DFT results

## (NO2)BiF6 (Cmmm)
r2SCAN+rVV10 results
V/N: 13.6 Å3/atom

## Ag2InGaTe4 (I-4, no. 82)
r2SCAN+rVV10 results
V/N: 31.8 Å3/atom

## Nb2O3F3 (P2)
DFT-HSE06 results
V/N: 16.2 Å3/atom

## K4Tl8La4SeS11 (Pm, no. 6)
r2SCAN+rVV10 results
V/N: 31.0 Å3/atom

## ScZr2B4C (P63/mmc)
DFT-r2SCAN results
V/N: 10.9 Å3/atom

## Na2Pd3B (P6/mmm, no. 191)
DFT (LDA) results
V/N: 16.5 Å3/atom

## ScZr4Os5 (C2/m)
DFT-r2SCAN results
V/N: 17.3 Å3/atom

## Nb6MoB8C3 (P-3m1, no. 164)
DFT-r2SCAN results
V/N: 9.8 Å3/atom

## Ta2RuH (Immm, no. 71)
rev-vdW-DF2 results
V/N: 13.0 Å3/atom

## SrMg(TeO3)2 (Pnma)
DFT-r2SCAN results
V/N: 14.8 Å3/atom

## ScTaO4 (I41md, no. 109)
DFT-r2SCAN results
V/N: 11.9 Å3/atom

## Be2In2Al2SeS7 (P1, no. 1)
r2SCAN+rVV10 results
V/N: 20.9 Å3/atom